DFT results

HfO₄Zr [No. 7], Y substitutional on Zr (Y_{Zr}), ordered mixed crystal by HSE06 hybrid DFT -> total magnetisation (charge state 0) 1 μB, total magnetisation (charge state -1) 0 μB